1. YScAlN3 (P3m1, trigonal): GW (G0W0 from LDA) calculated minimum direct band gap 2.501 eV
2. LiMnF5 (C2/c, monoclinic): PBE+U total magnetic moment per atom 0.43 μB/atom
3. NdNi2Sn2 (P4/nmm): PBE unit-cell parameter a 4.439 Å, unit cell dimension c 10.19 Å
4. HfNiZn5 (P4/mmm, tetragonal): BLYP (remark: doubtful: it includes the strain energy of another functional's geometry) enthalpy of formation -0.22 eV atom⁻¹